First-principles data

[PET-OMat-S (machine-learned potential)] Zr2RuIn (P4/mmm) (remark: without LO-TO splitting): highest-frequency Γ mode without LO–TO splitting = 205 cm⁻¹
[DFT (PBEsol)] ordered K₀.₂₅Rb₀.₇₅ClF (Amm2), +5.4% shear, axes [001] and [100] (remark: without LO-TO splitting): highest-frequency Γ mode without LO–TO splitting = 427 cm⁻¹
[DFT (PBEsol)] Cu3Au-type PtCu₃, +2.4% biaxial strain parallel to (001) (remark: without LO-TO splitting): highest-frequency Γ mode without LO–TO splitting = 238 cm⁻¹
[r2SCAN meta-GGA] ScInBiO₂ (I4mm), -2.4% biaxial strain parallel to (001) (remark: without LO-TO splitting): highest-frequency Γ mode without LO–TO splitting = 597 cm⁻¹
[HSE06 hybrid DFT] ScV₅ (Cmmm), same cell size and shape as ScMo₅ (remark: without LO-TO splitting): highest-frequency Γ mode without LO–TO splitting = 296 cm⁻¹
[HSE06 hybrid DFT] BaAg₂As₂ (P4/mmm) (remark: without LO-TO splitting): highest-frequency Γ mode without LO–TO splitting = 151 cm⁻¹
[HSE06 hybrid DFT] PdAgN2 (R-3m) (remark: without LO-TO splitting): highest-frequency Γ mode without LO–TO splitting = 671 cm⁻¹
[DFT (PBEsol)] V₂Pt (Fmmm) (remark: without LO-TO splitting): highest-frequency Γ mode without LO–TO splitting = 299 cm⁻¹
[rVV10] CaO₄Br₂ (Ccce), same cell size and shape as SrO₄Br₂ (remark: without LO-TO splitting): highest-frequency Γ mode without LO–TO splitting = 660 cm⁻¹
[HSE06 hybrid DFT] Na₃VH₆ (R3̄), same cell size and shape as Na₃CrH₆ (remark: doubtful: the run may have ended in a false, metastable or unconverged electronic or spin state; without LO-TO splitting): highest-frequency Γ mode without LO–TO splitting = 1708 cm⁻¹
[MACE-MPA-0 (machine-learned potential)] Au₃Zn (Pm3̄m) (remark: without LO-TO splitting): highest-frequency Γ mode without LO–TO splitting = 133 cm⁻¹
[DFT (PBEsol)] Heusler FeCo₂Ge, uniaxial [111] strain of +0.8% (remark: without LO-TO splitting): highest-frequency Γ mode without LO–TO splitting = 254 cm⁻¹
[vdW-DF] CsCuF₅ (Immm) (remark: without LO-TO splitting): highest-frequency Γ mode without LO–TO splitting = 566 cm⁻¹
[rVV10] HfWMo₂Te₈ (C2) (remark: without LO-TO splitting): highest-frequency Γ mode without LO–TO splitting = 237 cm⁻¹
[DFT (PBEsol)] ordered Al₁.₅In₀.₅SiO₅ (Pnn2), same cell size and shape as Al₃GaSi₂O₁₀ (remark: without LO-TO splitting): highest-frequency Γ mode without LO–TO splitting = 1059 cm⁻¹
[r2SCAN meta-GGA] ordered Ga₀.₅Al₀.₅BN₂ (Amm2), -1.5% biaxial strain parallel to (001) (remark: without LO-TO splitting): highest-frequency Γ mode without LO–TO splitting = 972 cm⁻¹